Simulation summary

| formula | symmetry | case | functional | remark | result | expt. |
|---|---|---|---|---|---|---|
| cubic TiN | Fm-3m, no. 225 | using the ZrN cell parameters | PW91+SOC | - | density of electronic states g(E) within roughly 0.2 eV on either side of the Fermi level 0.605 states/eV per atom; mean magnitude of the group velocity on the Fermi surface 5.287 10⁵ m/s | - |
| orthorhombic Mo3ReS8 | Imm2, no. 44 | biaxially strained by +1% in the (010) plane | DFT-PBEsol | - | density of electronic states g(E) within roughly 0.4 eV on either side of the Fermi level 0.251 states/eV per atom | - |
| CdZnSSe | Pmm2 | -0.8% uniaxial strain along [001] | PET-MAD-S 1.6 (machine-learned potential) | without LO-TO splitting | highest optical phonon frequency at Γ 274 1/cm | - |
| InGaSSe | R3m | +1.5% uniaxial strain along [11-20] | PBE+D3(BJ) | - | orientationally averaged effective hole mass (harmonic average) 0.225 mₑ; elastic strain energy 1.178 meV/atom; σ_uniaxial (tensile > 0) 1.047 GPa | - |
| V | Im-3m | - | MS2 | - | density of electronic states g(E) within roughly 0.2 eV on either side of the Fermi level 1.709 states/eV per atom; mean magnitude of the group velocity on the Fermi surface 4.045 10⁵ m/s | - |
| cubic Mn | Fm-3m, no. 225 | - | AM05 | - | elastic stiffness coefficient c44 198.3 GPa; ν_VRH 0.301; polycrystalline P-wave velocity 7.557 km s⁻¹; v_t (polycrystal) 4.030 km s⁻¹; Debye temperature (elastic) 616.1 K | Mn (A12, I-43m): longitudinal speed of sound = 5560 m/s, transverse speed of sound = 3280 m/s; Mn (I-43m): Poisson's ratio = 0.24 (polycrystal, derived from measured elastic moduli), Debye temperature = 400 K (calorimetric, heat capacity Debye fit) |
| orthorhombic HfTaTi6Si8 | Pmm2, no. 25 | - | DFT-PBEsol | - | enthalpy of formation -0.6 eV atom⁻¹ | - |
| trigonal Mg3H4O5 | P-3m1, no. 164 | +1% strain applied along the [1-100] axis | PBE0@PBE | - | calculated energy gap 6.7 eV | - |